Simulation summary

crystal	symmetry	case	functional	remark	theoretical energy band gap [eV]	observed
pyrite FeS2	Pa-3	at 10 GPa	DSH	-	2.3	-
CuNi3	P4/mmm	-	GGA-PBEsol	-	0.0	-
Sr3Bi2Se6	R-3m	-1% uniaxial strain along [1-100]	HSE06+D3(BJ)	-	1.3	-
SiC3O8	C2	-	GGA-PBEsol	-	6.6	-
InCuAuPd	Pmmm	-	MS-B86bl	-	0.0	-
Mg2Sc2Si2O	I4/mmm	-	LAK	-	0.0	-
PtTi2S3Se3	P3m1	-	r2SCAN+D3(BJ)	doubtful: the gap is so narrow that the bands may be crossed or inverted	0.1	-
Ca3NF3	Pm-3m	-	DFT-LDA	-	1.9	-
ZnNa2KH5	Immm	(001) plane strained biaxially by -1.5%	HSE06 hybrid DFT	-	1.9	-
ordered W0.75Mo0.25Ta2	Immm	-	HSE06 hybrid DFT	-	0.0	-
HfScC2	P63/mmc	-	HISS	-	0.0	-
V4Hf	C2/m	in the HfNb4 lattice	HSE06 hybrid DFT	-	0.0	-
TlBr2I	P63/mmc	-	HISS	-	3.1	-
NbTi5C3	P31m	-	HSEsol	-	0.0	-
CuPt2Ti	I4/mmm	-	rSCAN	-	0.0	-
BaTa2O6	P-31m	+3% biaxial strain in the (11-20) plane	DFT-LDA	-	4.2	unstrained BaTa2O6 (orthorhombic): band gap 4.1 eV
AgCu3Cs4	Pmm2	(001) plane strained biaxially by +1%	r2SCAN+D3(BJ)-ATM	-	0.0	-
Zn2CuMgSe4	I-42m	in the MgAgZn2Se4 lattice	HSE06 hybrid DFT	-	0.0	-
Hg2Zn3Se4Te	R3m	at 4 GPa	HSE06 hybrid DFT	-	0.8	-
Cu2YLaO4	P-3m1	-	HSE06 hybrid DFT	-	3.9	-
Pt2Co3Fe	P2/m	-	HSE06 hybrid DFT	-	0.0	-
AgYSrS3	Cmcm	-	r2SCAN meta-GGA	-	2.1	-
kesterite copper zinc tin selenide	-	(001) plane strained biaxially by -2%	HSE06 hybrid DFT	-	0.8	unstrained Cu2ZnSnSe4 (I-4): band gap 1.0 eV (direct)
SnCdMgS3	P3m1	(11-20) plane strained biaxially by +0.5%	DFT-LDA	-	0.3	-